DFT results

Crystal; Symmetry; Case; Functional; Remark; Result; observed
half-Heusler LuNiSb; F-43m; (110) surface, 8.7 Å film; DFT (PBE); -; work function 3.49 eV; -
ordered In₀.₂₅Ga₀.₇₅Sb (11-20) surface; R3m; 4.5 Å thick layer; DFT (PBE); -; "average nearest-neighbor distance 2.671 Å; slab thickness d between the centres of the outermost atoms 3.146 Å; shortest nearest-neighbor distance 2.642 Å"; -
SiC₃; Cc; -; r2SCAN meta-GGA; -; "mean interatomic distance between silicon and its 4 nearest neighbouring atoms 1.908 Å; mean interatomic distance between carbon and its 4 nearest neighbouring atoms 1.718 Å"; -
wurtzite GaSb (10-10) surface; P6₃mc; 11.2 Å thick layer; PBE+D3(BJ); -; electron affinity χ 4.01 eV; GaSb (cubic, F-43m): electron affinity 4.06 eV (300 K)
ZrSnS4; P2/m; sheet, 2 layers; DFT-LDA; -; work function 6.70 eV; -
MoW₂ (001) surface; I4/mmm; 9.4 Å thick layer; PET-OMat-S (machine-learned potential); -; γ_surf 3.88 J/m^2; -
ZnSnO3; C2/m; (100) surface, 19.0 Å film; PBE+D3(BJ); -; electron affinity χ 5.53 eV; -
Ba₃Ge₂; P4₃2₁2; -; PET-MAD-S 1.6 (machine-learned potential); -; formation energy per atom -0.69 eV/atom; -
Mo₄SSeTe₆; Pm; -; DFT-LDA; -; bulk modulus B 46 GPa; -
MnLaAs (100) surface; P4/nmm; 10.0 Å thick layer; DFT-LDA; -; magnetic moment 0.53 μB per atom; -
PbSiC₂ (11-20) surface; R3m; 3.4 Å thick layer; PBEsol+D3(BJ); -; computed lowest direct bandgap 0.656 eV; -
Zn₂SeO; P-4m2; -; PET-MAD-S 1.6 (machine-learned potential); -; V/N 16.5 Å³/atom; -
MoCrN₂; P3m1; neutral N vacancy (site 1 of 4), 32-atom supercell, referenced to the pure elements; PET-OMAD-S (machine-learned potential); -; defect formation enthalpy ΔH_f 1.66 eV; -
ZrHf₂C₃; P-3m1; P substitutional on C (next to 3 Hf and 3 Zr), 1-in-12 replacement; revPBE; doubtful: it includes the strain energy of another functional's geometry; substitution energy 0.43 eV; -
ordered Al₀.₇₅Ga₀.₂₅Sb; P3m1; -; DFT (PBE); -; "mass density 4.410 g/cc; average nearest-neighbor distance 2.689 Å; cell length a 4.385 Å; c 14.42 Å; mean interatomic distance between aluminum and its 4 nearest neighbouring atoms 2.691 Å; mean interatomic distance between gallium and its 4 nearest neighbouring atoms 2.692 Å"; -
PdPtSi₂; P2₁/m; Fe substitutional on Pd, (010) biaxial strain ε_∥ = -3% (ordered-cell indexing), 1 of 8 sublattice sites; DFT (PBEsol); -; substitution energy -0.08 eV; -